{"compound": "La₂Fe₁₄C", "space_group": "P4₂/mnm", "method": "r2SCAN meta-GGA", "2p-projected electron count per C site in the occupied bands": 3.6, "centroid of the occupied C 2p PDOS (EF = 0) [eV]": -4.58}